Calculated properties

- addition reaction CrO2Cl2 + NH3 → Cr(NH2O)(OH)Cl2 in the gas phase: PW6B95-D3(BJ) on a saddle from the learned potential OrbMol-v2 (remark: not checked against measurements; DFT didn't confirm this saddle) electronic energy of the transition state for step 2 of 2 on the singlet pathway relative to the separated reactants 60.0 kJ mol⁻¹